First-principles data

ScLaGe in I4/mmm, #139
functional: r²SCAN
largest local moment: 0.26 μB
μ_0M_s: 0.15 T
absolute DOS spin polarization at EF: 61 %
FM stabilisation energy against the most favourable competing order: 9 meV per magnetic atom

Zn16TcP7N24 in Pm
functional: r²SCANh
remark: the magnetic order is undecided
largest local moment: 0.88 μB
μ_0M_s: 0.05 T

Co2ReSc12Si2Sb in Immm, #71
functional: r²SCAN
remark: the magnetic order is undecided
largest local moment: 0.75 μB
μ_0M_s: 0.00 T
absolute DOS spin polarization at EF: 0.00 %
FM stabilisation energy against the most favourable competing order: -1 meV per magnetic atom

Cu2LuO4 in I41/a, #88
functional: r²SCAN+U+rVV10
largest local moment: 0.64 μB

V8Ag6GdNaO8F32 in P1, #1
functional: r²SCAN
remark: the magnetic order is undecided
largest local moment: 6.85 μB
μ_0M_s: 0.14 T
FM stabilisation energy against the most favourable competing order: 0.0 meV per magnetic atom

GaRh2Fe3 in Immm, #71
functional: r²SCAN
largest local moment: 3.17 μB
μ_0M_s: 1.45 T
absolute DOS spin polarization at EF: 37 %
FM stabilisation energy against the most favourable competing order: 60 meV per magnetic atom

AlHf9Si4 in Fmmm, #69
functional: r²SCAN
remark: the magnetic order is undecided
largest local moment: 0.13 μB
μ_0M_s: 0.01 T
absolute DOS spin polarization at EF: 4 %
FM stabilisation energy against the most favourable competing order: 12 meV per magnetic atom

NaAg3Ru2S6O24 in P-1, #2
functional: r²SCAN+U
largest local moment: 1.14 μB
μ_0M_s: 0.00 T
FM stabilisation energy against the most favourable competing order: -10 meV per magnetic atom

Co8Ta in P-31m, #162
functional: r²SCAN
largest local moment: 1.87 μB
μ_0M_s: 1.46 T
absolute DOS spin polarization at EF: 55 %
FM stabilisation energy against the most favourable competing order: 57 meV per magnetic atom

SnFe13Y6 in I4/mcm, #140
functional: r²SCAN
remark: the magnetic order is undecided
largest local moment: 2.87 μB
μ_0M_s: 0.00 T
absolute DOS spin polarization at EF: 0.00 %
FM stabilisation energy against the most favourable competing order: -2 meV per magnetic atom

ScFeSi2O7 in C2, #5
functional: r²SCAN+U
largest local moment: 4.06 μB
μ_0M_s: 0.00 T
FM stabilisation energy against the most favourable competing order: -7 meV per magnetic atom

Pt16Co8BP3 in P4/mmm, #123
functional: r²SCAN
largest local moment: 2.34 μB
μ_0M_s: 0.58 T
absolute DOS spin polarization at EF: 38 %
FM stabilisation energy against the most favourable competing order: 37 meV per magnetic atom